Computed values

InAlN2 [Pna21]; a fit to the RPA's screening (on r2SCAN's bands); inverse range of the screening: 1.36 Å⁻¹
Ga$_{3}$MoN$_{20}$O$_{56}$ (111) [P1, No. 1]; r2SCAN+rVV10 (remark: perhaps lowered by a distortion); surface energy: 0.17 J/m²
InY$_{2}$N [P6$_{3}$/mmc, No. 194], neutral missing In atom; r²SCAN; change of the net moment by a vacancy: 0.00 μB
W$_{3}$Ta$_{5}$ [Im-3m, No. 229], spin polarisation off; r2SCAN+rVV10; shear modulus: 67.9 GPa; Young's modulus: 187 GPa
MnFeAl4 [P4/mmm], no spin; r²SCAN; theoretical band gap: 0.00 eV
Rh$_{2}$MgSb [Fm-3m, No. 225]; r2SCAN+rVV10; largest atomic moment: 0.39 μB; magnetisation: 0.15 T; size of the spin polarisation at Fermi level: 0.00 %; lead of parallel spins over the best other order: 11.1 meV per magnetic atom
TlKCO$_{3}$ (102) [C2/c, No. 15]; band alignment in G0W0 (on r2SCAN's bands); ionisation energy by G0W0: 6.30 eV; electron affinity by G0W0 at the most stable face: 0.60 eV
Sn$_{7}$Be$_{8}$NbAs$_{16}$ (103) [I-4, No. 82]; r²SCAN; surface energy: 0.84 J/m²
Li6Zn3(BO3)4 [P-1]; HSE; theoretical least direct gap: 5.92 eV
Zn$_{12}$Mg$_{3}$SrSe$_{16}$ [I-4m2, No. 119]; r2SCANh; theoretical band gap with spin-orbit coupling: 2.50 eV; density: 4.72 g/cm³; energy above competing phases: 60 meV/atom
Mg$_{3}$Sc (100) [Pm-3m, No. 221]; r²SCAN; surface energy: 0.97 J/m²
VPaO$_{5}$ [Pbcm, No. 57], element: O, hole: whole; r2SCAN, with a whole hole; first inflection of the O K edge with a whole hole: 529.7 eV; first peak of the O K edge with a whole hole: 531.2 eV; cross-section at the first peak of the O K edge with a whole hole: 0.895 Mb; tallest peak of the O K edge with a whole hole: 531.2 eV
NbRaO$_{2}$N [P4/mmm, No. 123]; HSE; theoretical least direct gap: 1.08 eV; theoretical band gap with spin-orbit coupling: 0.67 eV
AuSc$_{2}$ (101) [Pnma, No. 62]; r²SCAN; work function: 3.58 eV
InRhSm [P-62m, No. 189]; r²SCAN; bulk modulus: 103 GPa
Ga$_{2}$GeSe [P-4m2, No. 115]; r2SCAN+rVV10; density: 5.15 g/cm³; energy above competing phases: 17 meV/atom; cohesive energy: 3.53 eV/atom